crystal & space group & method & formation energy per atom [eV atom⁻¹] \\
\hline
ScWN3 & Pnma, No. 62 & r²SCAN & -1.07 \\
MgBeB & F-43m, No. 216 & PBE & 0.42 \\